formula  symmetry  method  bulk elastic modulus [GPa]
tetragonal K2NiCl5  I4mm, No. 107  DFT (r2SCAN)  16